Calculated properties

Ru-site Si in amorphous Ru$_{72}$B$_{28}$ (averaged over sites) was studied in r2SCAN meta-GGA (remark: a learned potential made the glass), where its q$_{Bader}$(Si) equals 0.80 e, its atomic volume of Si from Bader analysis equals 9.9 Å^3, its μ(Si) equals 0 μ_B and its nearest-neighbour distance from Si equals 2.28 Å. Within ωB97M-V//ωB97X-D3(BJ), the gas-phase abstraction Ti(N(CH3)2)2Cl2 + H → Ti(N(CH3)2)2Cl + HCl (remark: this method missed its lab check on transition metals' reaction enthalpies) is found to have an enthalpy change from reactants to products at 298 K of -10.2 kJ/mol, a ΔG$_r$ at 1 bar and 100 °C of -27.9 kJ/mol, a ΔG$_r$ at 1 bar and 200 °C of -32.2 kJ/mol, a ΔG$_r$ at 1 bar and 300 °C of -36.1 kJ/mol and a ΔG$_r$ at 1 bar and 400 °C of -39.8 kJ/mol.